Computed values

[DFT (PBEsol)] CrTiCN (P4mm, no. 99): formation energy from the elements = -0.82 eV atom⁻¹